First-principles data

Crystal	Symmetry	Functional	Remark	Result
ZrOSe	P4/nmm	r2SCAN+rVV10	-	volume 17 Å³/atom
InMn₆Sb(101̄0) surface	P6̄m2	DFT (r2SCAN)	-	surface energy 0.9 J/m2
V₄CP₂	Pbam	DFT (r2SCAN)	-	shear modulus 117 GPa; Young's modulus 293 GPa
CaLi₄TeI₄	P3m1	DFT (r2SCAN)	-	energy of formation -1.5 eV/atom
Tc₄V₆CaO₂₄	R3̄	hybrid DFT (HSE06)	-	net moment 0.0 μB/atom
Ga₃Be₇Pt₈Co₂	Pmmm	PBEsol, Reuss's bound at 300 K	-	Reuss bulk modulus at 300 K by PBEsol 208.7 GPa
Na₂AlO₄B	Pna2₁	DFT (r2SCAN)	-	net moment 0.0 μB/atom
Sc₂NiO₅	Cmcm	r2SCAN+U	the magnetic order is undecided	net moment 0.0 μB/atom
AlAg₂BO₄	Pc	DFT (r2SCAN)	-	calculated least direct gap 1.52 eV
Fe₁₆Ti₄Hf₃Sb(210) surface	P4̄3m	DFT (r2SCAN)	-	surface energy 2.5 J/m2
Zn₃TeSe₂(110) surface	I4̄m2	r2SCAN+rVV10	-	surface energy 0.6 J/m2
Sc₃CuO₅	P6₃/mmc	DFT (r2SCAN)	-	energy of formation -3.2 eV/atom
Ag2Hg2GeO5	C2	r2SCAN+rVV10	-	density 8.42 g/cm³; energy above competing phases 128 meV/atom; cohesive energy 3.29 eV/atom
L12 Pt₃Hf	-	derived from r2SCAN and from the RPA on formation and cohesion (on r2SCAN's orbitals)	-	excess of the RPA's formation energy over the functional's 0.02 eV per atom
Zn₃Cu₂O₄	P3̄m1	DFT (r2SCAN)	the magnetic order is undecided	net moment 0.0 μB/atom
Mo₃C₂	R3̄c	linear response in r2SCAN	-	electron-phonon coupling λ in r2SCAN 1.76